## SrZrAs2 (space group P63/mmc)
DFT (r2SCAN) results
ρ: 5.458 g/cm3
mean NN distance: 2.853 Å
lattice constant a: 4.035 Å
cell length c: 14.18 Å
Sr–neighbour distance averaged over the 6 closest atoms: 3.101 Å